Computed values

Au2CaCd, film, in (110) orientation,, film thickness ~7 Å
functional: WC
work function Φ: 3.41 eV